Simulation summary

Rh4Ir2P (P4/mmm), (100) surface by RPBE => N adsorption energy (RPBE) -0.26 eV, O adsorption energy (RPBE) 0.34 eV, RPBE adsorption energy of N relative to that of O -0.60 eV